Computed values

Crystal, Space group, Case, Functional, Remark, Result
beta-gallium(II) sulfide, P63/mmc, Br at the S position, r2SCAN+rVV10 with HSE06 band edges, -, photoluminescence linewidth at 300 K for recombination of a valence-band hole with the defect in charge state 0 0.44 eV
tetrabasic lead sulfate (4BS), -, "Cl at the O position, 4e site at (0.14, 0.67, 0.21), most favorable growth conditions for the defect", r2SCAN with HSE06 band edges, further charges may be stable, formation energy E_f of the defect with charge +1 for a Fermi level at the top of the valence band -1.33 eV; formation energy E_f of the defect with charge 0 for a Fermi level at the top of the valence band 1.68 eV